DFT results

Compound & System & Method & Remark & Result \\
\hline
homogeneous gas-phase silylation step Ta(CH$_3$O)$_5$ + SiH$_4$ → Ta(CH$_3$O)$_4$(SiH$_3$) + CH$_3$OH & - & ωB97X-D3(BJ) & - & ΔS‡(298 K, 1 bar) relative to separated reactants on the singlet surface -150.8 J/(mol K); ZPE(TS) − ΣZPE(isolated reactants) for the singlet path 0.3 kJ mol⁻¹ \\
abstraction reaction SiF$_4$ + SiCl$_3$ → SiF$_3$ + SiCl$_3$F in the gas phase & - & ωB97X-D3(BJ) & - & entropy of activation at 298 K and 1 bar (doublet pathway, from separated reactants) -149.3 J/(mol K); zero-point energy correction to the activation enthalpy from separated reactants (doublet pathway) 0.2 kJ mol⁻¹ \\
gas-phase insertion TaH3Cp2 + SiHCl → TaH2(SiH2Cl)Cp2 & - & ωB97X-D3(BJ) & - & ΔS‡(298 K, 1 bar) relative to separated reactants on the singlet surface -169.5 J/(mol K); ZPE(TS) − ΣZPE(isolated reactants) for the singlet path 8.8 kJ mol⁻¹ \\
gas-phase protolysis Sc(MeCp)3 + HI → Sc(MeCp)2I + MeCpH & MeCpH: 1-methylcyclopentadiene & ωB97X-D3(BJ) & - & ΔS‡(298 K, 1 bar) relative to separated reactants on the singlet surface -155.6 J/(mol K); ZPE(TS) − ΣZPE(isolated reactants) for the singlet path 2.4 kJ mol⁻¹ \\
gas-phase silylation Ru(Me-amd)2(CO)2 + SiH2Cl2 → Ru(Me-amd)(SiHCl2)(CO)2 + HMe-amd & HMe-amd: N,N'-dimethylacetamidine, Me-amd: N,N'-dimethylacetamidinate & ωB97X-D3(BJ) & - & ΔS‡(298 K, 1 bar) relative to separated reactants on the singlet surface -227.0 J/(mol K); ZPE(TS) − ΣZPE(isolated reactants) for the singlet path 8.7 kJ mol⁻¹ \\
protolysis MoOCl$_3$ + (CH$_3$)$_3$CNH$_2$ → MoO((CH$_3$)$_3$CNH)Cl$_2$ + HCl (gas phase) & - & ωB97X-D3(BJ) & - & entropy of activation at 298 K and 1 bar (doublet pathway, from separated reactants) -193.9 J/(mol K); zero-point energy correction to the activation enthalpy from separated reactants (doublet pathway) -8.0 kJ mol⁻¹ \\
homogeneous gas-phase silylation step BBr$_3$ + SiHCl$_3$ → BBr$_2$SiCl$_3$ + HBr & - & ωB97X-D3(BJ) & - & ΔS‡(298 K, 1 bar) relative to separated reactants on the singlet surface -165.4 J/(mol K); ZPE(TS) − ΣZPE(isolated reactants) for the singlet path -5.6 kJ mol⁻¹ \\
reaction of MoO$_2$(CH$_3$O)Br with CH$_3$OH to form MoO$_2$(CH$_3$O)$_2$ and HBr in the gas phase & - & ωB97X-D3(BJ) & - & ΔS‡(298 K, 1 bar) relative to separated reactants on the singlet surface -171.6 J/(mol K); ZPE(TS) − ΣZPE(isolated reactants) for the singlet path -10.1 kJ mol⁻¹ \\
gas-phase reaction between NiCl$_2$ and SiCl$_2$ yielding the insertion product Ni(SiCl$_3$)Cl & - & ωB97X-D3(BJ) & spin-contaminated & ΔS‡(298 K, 1 bar) relative to separated reactants on the singlet surface -159.4 J/(mol K); ZPE(TS) − ΣZPE(isolated reactants) for the singlet path 2.1 kJ mol⁻¹ \\
protolysis WOF$_4$ + (CH$_3$)$_3$CNH$_2$ → WO((CH$_3$)$_3$CNH)F$_3$ + HF (gas phase) & - & ωB97X-D3(BJ) & - & ΔS‡(298 K, 1 bar) relative to separated reactants on the singlet surface -160.6 J/(mol K); ZPE(TS) − ΣZPE(isolated reactants) for the singlet path -2.9 kJ mol⁻¹ \\
gas-phase abstraction Pt(acac)2 + CH$_3$ → Pt(CH$_3$C(O)CHC(CH$_2$)O)(acac) + CH$_4$ & acac: acetylacetonate & ωB97X-D3(BJ) & - & entropy of activation at 298 K and 1 bar (doublet pathway, from separated reactants) -121.2 J/(mol K); zero-point energy correction to the activation enthalpy from separated reactants (doublet pathway) -2.5 kJ mol⁻¹ \\
homogeneous gas-phase silylation step MoBr$_4$ + SiHCl$_3$ → Mo(SiCl$_3$)Br$_3$ + HBr & - & ωB97X-D3(BJ) (ωB97X-V for some structures) & - & entropy change from separated reactants to the triplet-path TS at 298 K and 1 bar -158.1 J/(mol K); vibrational zero-point energy of the triplet transition state relative to that of the isolated reactants -7.9 kJ mol⁻¹ \\
reaction of Hf(CH$_3$O)$_4$ with PH$_3$ to form Hf(CH$_3$O)$_3$(PH$_2$) and CH$_3$OH in the gas phase & - & ωB97X-D3(BJ) & - & ΔS‡(298 K, 1 bar) relative to separated reactants on the singlet surface -143.1 J/(mol K); ZPE(TS) − ΣZPE(isolated reactants) for the singlet path -0.1 kJ mol⁻¹ \\
O-atom transfer RhCl(PF3)2(g) + N2O(g) → RhOCl(PF3)2(g) + N2(g) & - & ωB97X-D3(BJ) & spin-contaminated & ΔS‡(298 K, 1 bar) relative to separated reactants on the singlet surface -122.5 J/(mol K); ZPE(TS) − ΣZPE(isolated reactants) for the singlet path -11.9 kJ mol⁻¹ \\
ligand-exchange channel leading from SiH(CH$_3$)$_2$(N(CH$_3$)$_2$) + SiH$_4$ to SiH$_2$(CH$_3$)(N(CH$_3$)$_2$) + SiH$_3$CH$_3$ in the gas phase & - & ωB97X-D3(BJ) & - & ΔS‡(298 K, 1 bar) relative to separated reactants on the singlet surface -171.4 J/(mol K); ZPE(TS) − ΣZPE(isolated reactants) for the singlet path 14.4 kJ mol⁻¹ \\
the gas-phase abstraction MoBr4 + SiCl3 → MoBr3 + SiBrCl3 & - & ωB97X-D3(BJ) & - & ΔS‡_quartet at 298 K and 1 bar versus separated reactants -186.0 J/(mol K); zero-point energy contribution to the activation enthalpy on the quartet path relative to isolated reactants 3.2 kJ mol⁻¹ \\
protolysis reaction RhCl3(g) + HN(CH3)2(g) → Rh(N(CH3)2)Cl2(g) + HCl(g) & - & ωB97X-D3(BJ) & a ground state's spin is unsure & ΔS‡(298 K, 1 bar) relative to separated reactants on the singlet surface -171.9 J/(mol K); ZPE(TS) − ΣZPE(isolated reactants) for the singlet path -8.6 kJ mol⁻¹ \\
gas-phase abstraction Rh(EtCp)(chd) + OH → Rh(cyclo[C(CHCH3)CHCHCHCH])(chd) + H2O & chd: 1,3-cyclohexadiene & ωB97X-D3(BJ) & - & entropy of activation at 298 K and 1 bar (doublet pathway, from separated reactants) -131.1 J/(mol K); zero-point energy correction to the activation enthalpy from separated reactants (doublet pathway) -1.4 kJ mol⁻¹ \\
gas-phase protolysis NiCp2 + PH3 → Ni(PH2)Cp + CpH & - & ωB97X-D3(BJ) & - & entropy change from separated reactants to the triplet-path TS at 298 K and 1 bar -124.4 J/(mol K); vibrational zero-point energy of the triplet transition state relative to that of the isolated reactants -3.9 kJ mol⁻¹ \\
gas-phase protolysis MoCp2Cl2 + HCl → MoCpCl3 + CpH & - & ωB97X-D3(BJ) & spin-contaminated & ΔS‡(298 K, 1 bar) relative to separated reactants on the singlet surface -148.0 J/(mol K); ZPE(TS) − ΣZPE(isolated reactants) for the singlet path -8.1 kJ mol⁻¹ \\
the gas-phase ligand exchange WH3(O)F + SiH4 → WH4(O) + SiH3F & - & ωB97X-D3(BJ) (ωB97X-V for some structures) & - & ΔS‡(298 K, 1 bar) relative to separated reactants on the singlet surface -146.5 J/(mol K); ZPE(TS) − ΣZPE(isolated reactants) for the singlet path 8.2 kJ mol⁻¹ \\
exchange reaction WBr5(g) + SiH2Cl2(g) → WBr4Cl(g) + SiH2BrCl(g) & - & ωB97X-D3(BJ) & - & entropy of activation at 298 K and 1 bar (doublet pathway, from separated reactants) -188.2 J/(mol K); zero-point energy correction to the activation enthalpy from separated reactants (doublet pathway) 2.9 kJ mol⁻¹ \\
oxidative addition reaction RhCl3 + HBr → RhHBrCl3 in the gas phase & - & ωB97X-D3(BJ) & a ground state's spin is unsure & entropy change from separated reactants to the triplet-path TS at 298 K and 1 bar -127.6 J/(mol K); vibrational zero-point energy of the triplet transition state relative to that of the isolated reactants 1.5 kJ mol⁻¹ \\
reaction of GeH$_4$ with HN(CH$_3$)$_2$ to form GeH$_3$N(CH$_3$)$_2$ and H$_2$ in the gas phase & - & ωB97X-D3(BJ) & - & ΔS‡(298 K, 1 bar) relative to separated reactants on the singlet surface -143.0 J/(mol K); ZPE(TS) − ΣZPE(isolated reactants) for the singlet path -8.1 kJ mol⁻¹ \\
reaction of W(CH$_3$O)Br$_4$ with CH$_3$OH to form W(CH$_3$O)$_2$Br$_3$ and HBr in the gas phase & - & ωB97X-D3(BJ) & - & entropy of activation at 298 K and 1 bar (doublet pathway, from separated reactants) -179.1 J/(mol K); zero-point energy correction to the activation enthalpy from separated reactants (doublet pathway) -8.4 kJ mol⁻¹ \\
protolysis MoOF$_4$ + (CH$_3$)$_3$CNH$_2$ → MoO((CH$_3$)$_3$CNH)F$_3$ + HF (gas phase) & - & ωB97X-D3(BJ) & - & ΔS‡(298 K, 1 bar) relative to separated reactants on the singlet surface -176.8 J/(mol K); ZPE(TS) − ΣZPE(isolated reactants) for the singlet path -2.9 kJ mol⁻¹ \\
reaction of Ga(C$_2$H$_5$)$_3$ with CH$_3$SH to form Ga(C$_2$H$_5$)$_2$(CH$_3$S) and C$_2$H$_6$ in the gas phase & - & ωB97X-D3(BJ) & - & ΔS‡(298 K, 1 bar) relative to separated reactants on the singlet surface -178.7 J/(mol K); ZPE(TS) − ΣZPE(isolated reactants) for the singlet path 2.0 kJ mol⁻¹ \\
vapor-phase oxidative addition of H$_2$S at the metal center of Ru(dmbd)(CO)$_2$ leading to RuH(dmbd)(SH)(CO)$_2$ & dmbd: 2,3-dimethylbutadiene & ωB97X-D3(BJ) & - & ΔS‡(298 K, 1 bar) relative to separated reactants on the singlet surface -165.8 J/(mol K); ZPE(TS) − ΣZPE(isolated reactants) for the singlet path 4.4 kJ mol⁻¹ \\
the gas-phase addition MoO2Cl2 + HF → MoO(OH)Cl2F & - & ωB97X-D3(BJ) & - & ΔS‡(298 K, 1 bar) relative to separated reactants on the singlet surface -143.4 J/(mol K); ZPE(TS) − ΣZPE(isolated reactants) for the singlet path 0.7 kJ mol⁻¹ \\
gas-phase abstraction Ni(acac)2 + NH$_2$ → Ni(CH$_3$C(O)CHC(CH$_2$)O)(acac) + NH$_3$ & acac: acetylacetonate & ωB97X-D3(BJ) & a ground state's spin is unsure & ΔS‡_quartet at 298 K and 1 bar versus separated reactants -153.6 J/(mol K); zero-point energy contribution to the activation enthalpy on the quartet path relative to isolated reactants -0.4 kJ mol⁻¹ \\
gas-phase reaction Ru(acac)2(CO) + cyclo[NHSiH2NHSiH2] → RuH(cyclo[NSiH2NHSiH2])(acac)2(CO) & second reactant: a molecular model of a silazane ring of two Si; surface modeled: silicon nitride; acac: acetylacetonate & ωB97X-D3(BJ) & a structure keeps a stray imaginary mode & ΔS‡(298 K, 1 bar) relative to separated reactants on the singlet surface -182.9 J/(mol K); ZPE(TS) − ΣZPE(isolated reactants) for the singlet path -3.1 kJ mol⁻¹ \\
gas-phase protolysis Cu(dmap)2 + CH3CH(CH3)OH → Cu(CH3CH(CH3)O)(dmap) + Hdmap & Hdmap: 1-dimethylamino-2-propanol, dmap: 1-dimethylamino-2-propoxide & ωB97X-D3(BJ) & - & entropy of activation at 298 K and 1 bar (doublet pathway, from separated reactants) -198.9 J/(mol K); zero-point energy correction to the activation enthalpy from separated reactants (doublet pathway) -2.5 kJ mol⁻¹ \\